DFT results

We ran PBEsol+D3(BJ)+SOC on Ca6SnPbNF (F-43m) (remark: doubtful: it includes the strain energy of another functional's geometry) and found that its enthalpy of mixing ΔH_mix from the Fm-3m end members Ca6Pb2NF and Ca6Sn2NF is 0.270 meV per atom.